{"compound": "Hg2Sr3", "space_group": "No. 127", "method": "r2SCAN", "density [g/cm³]": 6.06, "energy above competing phases [meV/atom]": 5, "cohesive energy [eV/atom]": 1.74, "states at Fermi level [per eV per atom]": 0.79}
{"compound": "Sc2HfSe4", "space_group": "Cmmm", "method": "r²SCAN+rVV10", "density [g/cm³]": 6.26, "energy above competing phases [meV/atom]": 21, "cohesive energy [eV/atom]": 5.49, "states at Fermi level [per eV per atom]": 0.45}
{"compound": "Th2AgSi3", "space_group": "P-6m2", "method": "PBEsol", "density [g/cm³]": 8.76, "states at Fermi level [per eV per atom]": 0.36}
{"compound": "MoRuP", "space_group": "Pnma", "method": "r2SCAN", "density [g/cm³]": 9.36, "energy above competing phases [meV/atom]": -40, "cohesive energy [eV/atom]": 5.67, "states at Fermi level [per eV per atom]": 0.41}